r²SCAN+rVV10 and r²SCAN run on ordered Mg₀.₅Cd₀.₅Se [No. 8] (remark: signs depend on the cell's orientation) finished: piezo coefficient d11 = -2.6 pC/N, piezo coefficient d12 = 4.4 pC/N, piezo coefficient d13 = -1.5 pC/N, piezo coefficient d15 = -13.3 pC/N, piezo coefficient d24 = 5.3 pC/N, piezo coefficient d26 = 11.3 pC/N